Simulation summary

The 151Eu Mössbauer spectrum of EuNi5In (R-3m) was studied in r²SCAN, where its ⟨δ⟩ relative to EuF₃ equals -3.8 mm/s.